DFT results

rev-vdW-DF2 predicts that solid Cr(C12H18)(CO)3 (C12H18 has SMILES Cc1c(C)c(C)c(C)c(C)c1C) (orthorhombic molecular crystal in Pbca with 8 formula units in the unit cell) (remark: this method missed its lab check on differences between like compounds; probably too high, as the crystal has no thermal expansion or disorder) has a molar sublimation entropy Δ_subS_m(298 K, 1 bar) of 218 J/(mol K).